crystal  case  theory  remark  vibrational frequency in the harmonic approximation [1/cm]  harmonic freq. (deuterated, H → D) [1/cm]
OH-terminated α-cristobalite SiO$_2$(101) with 4.9 single Si-OH groups per nm²  band of the O-C stretch of CH3 bonded to O (one mode per cell) at the reacting site after the step O-H* + Hf(MeCp)2Me(OMe) → O-Hf(MeCp)Me(OMe)* + MeCpH, A$_{cell}$ = 1.6 nm²  r²SCAN+rVV10  such values missed their lab check in r2SCAN+rVV10; the product may have lower forms  1135  1135